Computed values

According to r2SCAN+rVV10, C₄H₁₄MnN₈O₆ (P-1, #2) has an electron effective mass along an axis tilted 16 degrees from [1−10] of 2.6 m₀, an electron effective mass along an axis tilted 20 degrees from [110] of 14 m₀ and an electron effective mass me* at 5° from c of 23 m₀.